DFT results

W2As3 (C2/m); r2SCAN+rVV10; density of states within about 0.4 eV of the Fermi level 0.343 states/eV per atom
NbAu2 (P6/mmm), indium substitutional on niobium (InNb), 1/9 substitution; optB88-vdW; density of states within about 0.4 eV of the Fermi level 0.464 states/eV per atom
Fe6CoPt (I4/mmm), Ga substituting for Pt, 1 in 4; DFT-PBEsol; density of states within about 0.4 eV of the Fermi level 0.778 states/eV per atom; spin polarisation near the Fermi level -35.50 %; net spin moment of the cell 70.56 μB; largest spin moment on one atom 2.724 μB
tetragonal VIr, tungsten substitutional on vanadium (W_V), 1/16 substitution; DFT-HSE06; density of states within about 0.4 eV of the Fermi level 0.690 states/eV per atom
SrNb5O8 (P4/m), neutral B interstitial, 28-atom cell; DFT (LDA); density of states within about 0.4 eV of the Fermi level 0.197 states/eV per atom
A15 Mo3Al (Pm-3n); DFT-r2SCAN; density of states within about 0.4 eV of the Fermi level 0.435 states/eV per atom
Na3N (Pm-3m), neutral missing sodium atom (VNa), 32-atom supercell; optB88-vdW; density of states within about 0.4 eV of the Fermi level 0.771 states/eV per atom
Au5Ag (Amm2); r2SCAN+SOC; density of states within about 0.4 eV of the Fermi level 0.308 states/eV per atom
ordered Ge0.5Si6.5C (Cm), neutral carbon on the silicon site (CSi) (site 6 of 10), 32-atom supercell; rSCAN; density of states within about 0.4 eV of the Fermi level 0.085 states/eV per atom
Zr2Fe2In (P4/mbm), Na substituting for Zr, 1 in 12; DFT-PBEsol; density of states within about 0.4 eV of the Fermi level 0.950 states/eV per atom; spin polarisation near the Fermi level -21.30 %; net spin moment of the cell 16.16 μB; largest spin moment on one atom 1.799 μB
La3Al2O7 (I4/mmm); r2SCAN+rVV10; density of states within about 0.4 eV of the Fermi level 0.175 states/eV per atom
HfTa5N6 (P-3m1), neutral missing hafnium atom (VHf), 48-atom supercell; HSE03; density of states within about 0.4 eV of the Fermi level 0.251 states/eV per atom
YPt2Ge (P63/mmc), palladium substitutional on platinum (PdPt), 1/16 substitution; r2SCAN-L; density of states within about 0.4 eV of the Fermi level 0.403 states/eV per atom
Sc3Ir2NiSn3 (P31m); AM05; density of states within about 0.4 eV of the Fermi level 0.369 states/eV per atom
V (Im-3m), Pb substituting for V, 1 in 54; LDA+SOC; density of states within about 0.4 eV of the Fermi level 1.412 states/eV per atom
EuAuZn2Ge (Fmm2); DFT-HSE06; density of states within about 0.4 eV of the Fermi level 0.285 states/eV per atom; spin polarisation near the Fermi level 2.51 %; largest spin moment on one atom 6.967 μB
ZrNiBi (F-43m), iron substitutional on nickel (FeNi), 1/8 substitution; BEEF-vdW; density of states within about 0.4 eV of the Fermi level 0.645 states/eV per atom
Mn2FePtNi4 (P-1); DFT-HSE06; density of states within about 0.4 eV of the Fermi level 0.308 states/eV per atom; spin polarisation near the Fermi level -30.66 %; largest spin moment on one atom 3.894 μB
YFeCo3B (P6/mmm), aluminum substitutional on boron (AlB), 1/6 substitution; DFT-r2SCAN; density of states within about 0.4 eV of the Fermi level 0.686 states/eV per atom; spin polarisation near the Fermi level -44.86 %; net spin moment of the cell 33.45 μB; largest spin moment on one atom 2.950 μB
Ta4Mo2Zn3Ga (Amm2); BLYP; density of states within about 0.4 eV of the Fermi level 0.482 states/eV per atom
PtAl4Si (P4/mmm), bismuth substitutional on silicon (BiSi), 1/4 substitution; DFT-HSE06; density of states within about 0.4 eV of the Fermi level 0.232 states/eV per atom
RuCoCu2 (P4/mmm), manganese substitutional on cobalt (MnCo), 1/9 substitution; HISS; density of states within about 0.4 eV of the Fermi level 0.360 states/eV per atom; spin polarisation near the Fermi level -21.64 %; net spin moment of the cell 35.53 μB; largest spin moment on one atom 4.149 μB
Sc2Ge3S3Te3 (R3m), manganese substitutional on scandium (MnSc) (3-fold site), 1/6 substitution; rVV10; density of states within about 0.4 eV of the Fermi level 0.201 states/eV per atom; spin polarisation near the Fermi level -17.75 %; net spin moment of the cell 4.995 μB; largest spin moment on one atom 4.186 μB
SrMg6Ge2 (P4/mmm); BEEF-vdW; density of states within about 0.4 eV of the Fermi level 0.351 states/eV per atom